DFT results

## clean Mo(110) + 1.2 S/nm², recoil ejection of Mo from the surface, one trajectory following a 7.748 eV push of Mo directly away from the surface along its normal, 10 Mo-Mo and 1 Mo-S bonds holding it, 1.66 Å beneath the uppermost atom, 0.84 nm² cell at 0 K
r²SCAN molecular dynamics results
Mo restoring force (t = 146.1 fs): 0.94 eV/Å
Mo restoring force (t = 192.81 fs): 0.47 eV/Å
Mo restoring force (t = 252.26 fs): 0.25 eV/Å